Formula	Space group	Theory	Remark	Mixing enthalpy with respect to C2/m RbGaCl3 and C2/m RbGaBr3 [meV atom⁻¹]
RbGaBrCl2	P1	LDA	doubtful: it includes the strain energy of another functional's geometry	0.808